First-principles data

crystal & space group & system & functional & lowest zone-center optical phonon frequency (negative if imaginary) [1/cm] & average electronic part of the relative permittivity & static refractive index n(0) averaged over directions \\
\hline
Sr2TaNbF14 & Pm & -1.5% biaxial strain in the (001) plane & r²SCAN & 37.36 & 2.455 & 1.567 \\